Simulation summary

Crystal; Space group; System; Theory; Remark; Result; experiment
Ni3MgB2(10-11) slab; P6422; non-spin-polarized; r2SCAN; -; surface energy 2.4 J m-2; -
Sc7BiLa8O24(1-10) slab; P-1; -; r2SCAN; -; surface energy 1.1 J m-2; -
InBi2Se4; R-3m; -; optB88-vdW; -; net magnetic moment μ 0.0 μB per atom; -
Hg2Cd2ZnTe5; C2; (100) surface; r2SCAN; -; surface energy 0.2 J m-2; -
Ru2ULa2; C2/c; -; r2SCAN; -; "largest site-resolved magnetic moment 0.95 μ_B; magnetisation μ0M 0.00 T; absolute value of the spin polarization at EF 0.00 %; energy by which FM order is favored over the best competing order -10 meV per magnetic atom"; -
MoBa3O6; P21/c; -; r2SCANh; -; net magnetic moment μ 0.0 μB per atom; -
PtIr5(001) slab; P4/mmm; -; r2SCAN; -; surface energy 2.4 J m-2; -
Sr2Fe2OSe2F2; I4/mmm; interstitial H; r2SCAN; -; "H–host binding energy for a single guest atom -1.04 eV; excess volume of the cell with one added H atom over the pristine cell 11.1 Å^3; change in total magnetization of the cell upon insertion of one H atom 1 μ_B"; -
α-gadolinium pyrosilicate; -; -; r2SCAN; the magnetic order is undecided; net magnetic moment μ 0.0 μB per atom; -
melilite-type barium magnesium disilicate; -; -; r2SCAN; -; atomic volume 15 Å³ per atom; -
A15 Mo3Os; Pm-3n; -; r2SCAN; -; lowest energy change on exchanging the positions of two dissimilar atoms 0.60 eV; -
ZnLa3Si3; Imm2; -; r2SCAN; -; "shear modulus G 49 GPa; elastic modulus (E) 119 GPa"; -
Na12Co4GeO4(CO3)4(PO4)3; P1; -; r2SCAN+U; -; bulk elastic modulus 69 GPa; -
2H-tungsten disulfide; P63/mmc; -; r2SCAN; -; bulk elastic modulus 44 GPa; bulk modulus = 61 GPa
Au17Sr2; R-3m; -; r2SCAN+rVV10; -; bulk elastic modulus 128 GPa; -
In2AgAsSe2; I-4m2; -; HSE06 with spin-orbit coupling; -; computed E_gap 0.5 eV; -